Calculated properties

crystal	space group	method	formation energy per atom [eV per atom]
Y2CrAgC	P4/mmm	r²SCAN	-0.3
O9 Sr3 Ti2 Zr1	P-3m1	r²SCAN	-3.5
MgHgCl4	C2/m	r2SCAN+rVV10	-1.5
Ru4 Sc3 W1	R-3m	r²SCAN	-0.5
Cd1 F6 Tc1	R-3	r²SCAN	-2.5
Ga1 Hf1 Ir1 Pd1	F-43m	r²SCAN	-0.8
Ni4Ag2Si7	C2/m	r²SCAN	-0.3
Nb2Au	I4/mmm	r²SCAN	-0.1
Be2 H8 Li1 Np1	P-3m1	r²SCAN	-0.3
Ca8 Cr3 N8	C2/m	r²SCAN	-1.0
Au1 Pt9 Rh2	P4/mmm	r²SCAN	0.0
CrFe7	I4/mmm	r²SCAN	0.0